With DFT (r2SCAN), we obtain for InPbSb (P6_3mc) (+3% biaxial strain in the (0001) plane) (remark: doubtful) a density of states N(E) averaged over approximately E_F ± 0.2 eV of 0.376 states/eV per atom.
Calculations on C28H30O2S2 (P-1) (at 3 GPa) with DFT (LDA) yield a reciprocal of the direction-averaged inverse hole effective mass of 1.548 mₑ.